Within rev-vdW-DF2, the (100) surface of CaMgPt2Al [I-4m2] (12.3 Å film) is found to have a density of states N(E) averaged over approximately EF ± 0.2 eV of 0.388 states/eV per atom.

MgYPdAu(110) surface [No. 216] (4.8 Å thick) was studied in DFT (PBEsol), where its density of states N(E) averaged over approximately EF ± 0.2 eV equals 0.579 states/eV per atom.

Within DFT-LDA, Nb₂Ni(100) surface [No. 140] (6.2 Å thick) is found to have a density of states N(E) averaged over approximately EF ± 0.2 eV of 1.504 states/eV per atom.

Within DFT-LDA, Ti₆GaC [No. 148] is found to have a density of states N(E) averaged over approximately EF ± 0.2 eV of 1.053 states/eV per atom.